At the HSE06 ΔSCF on r2SCAN+rVV10 geometries level, an N atom (in C4H13N2Si; bonded to 2 C and Si; accepting an H bond from O; one of 2 alike) of the adsorbed product of the step O-H* + SiH(NMe2)3 → O-SiH(NMe2)2* + HNMe2 on hydroxyl-covered (0001) face of alpha-Al2O3 bearing 15.3 bridged OH groups per square nanometre (coverage 0.73 per nm²) (remark: not checked against measurements; the product may have lower forms) shows a N 1s XPS chemical shift vs. gas-phase SiH[N(CH3)2]3 (N bonded to 2 C and Si) of -0.68 eV.